Computed values

According to PBE, β-GaAlO$_{3}$ (space group No. 12) has a length of lattice vector a of 12.28 Å, a lattice parameter b of 3.026 Å and a c lattice constant of 5.765 Å. At the PBE level, the monoclinic HfTi$_{5}$N$_{6}$ (100) surface (space group No. 12) (13.5 Å slab) shows an electronic DOS in a window of about ±0.2 eV centered on the Fermi energy of 0.388 states/eV per atom. At the PBE level, the rhombohedral YCoO$_{3}$ (11$\bar{2}$0) surface (space group No. 167) (10.6 Å slab) (remark: doubtful: the gap is so narrow that the bands may be crossed or inverted) shows a calculated band gap of 0.09 eV. At the r2SCAN level, the (110) surface of HfTiNi2Sn2 (space group Pmn21) (11.5 Å film) shows a VBM depth below vacuum of 4.15 eV. At the TPSS level, hexagonal ZrFe$_{6}$Si$_{5}$Ge (space group No. 187) (remark: not the ground state) shows a calculated band gap of 0.00 eV. According to optB88-vdW, the tetragonal MoO$_{2}$ (100) surface (11.7 Å slab) (remark: doubtful: it includes the strain energy of another functional's geometry) has a surface energy γ of 1.61 J/m². According to PBE, the orthorhombic Ta$_{2}$WSi$_{6}$ (001) surface (space group No. 21) (13.1 Å slab) has a work function φ of 4.07 eV. According to LDA, a (0001) film of Cu3Sn (about 9 Å thick, with Rh for the outermost Sn) has a work function φ of 5.11 eV. According to PBEsol, the hexagonal Pd$_{2}$Si (10$\bar{1}$0) surface (11.2 Å slab) has a surface energy γ of 1.74 J/m². According to PBE, the trigonal IrRh$_{2}$ (11$\bar{2}$0) surface (space group No. 164) (4.1 Å slab) has an electronic DOS in a window of about ±0.2 eV centered on the Fermi energy of 2.073 states/eV per atom. At the PBEsol level, V$_{Sn}^{×}$ in rhombohedral CdSnO$_{3}$ (space group No. 155) (30-atom supercell) shows a total magnetic moment per cell of 4 Bohr magnetons and a largest local magnetic moment (spin contribution) of 0.477 Bohr magnetons. At the PBEsol level, monoclinic YNbO$_{4}$ (space group No. 13) shows a harmonic mean of the directional hole effective masses of 1.711 m_0, a Hill shear modulus of 69.88 GPa, a Hill-averaged Young's modulus of 183.1 GPa, a polycrystalline Poisson's ratio ν (Hill average) of 0.310 and an aggregate compressional wave velocity V$_{P}$ of 6.697 km/s. At the PBEsol level, a (11$\bar{2}$0) surface slab of TiO (~8 Å thick) shows a work function φ of 3.82 eV. According to LDA, a two-dimensional crystal of orthorhombic SnGeSe$_{2}$ (space group No. 26) (3 layers thick) (remark: doubtful) has a conduction band minimum below the vacuum level of 4.65 eV. At the rigid-ion Morse (force field) level, the (0001) surface of Sc2O3 (space group P-3m1) (11.1 Å film) shows a surface energy γ of 0.53 J/m². According to PET-MAD-S 1.6 (machine-learned potential), ZrTa5C6 (space group C2/m) has a Hill shear modulus of 146.6 GPa, a Hill-averaged Young's modulus of 367.2 GPa, a polycrystalline Poisson's ratio ν (Hill average) of 0.252, an aggregate compressional wave velocity V$_{P}$ of 5.843 km/s, an aggregate shear-wave velocity V$_{S}$ of 3.363 km/s and a Debye temperature Θ$_{D}$ from the average sound velocity of 494.1 K.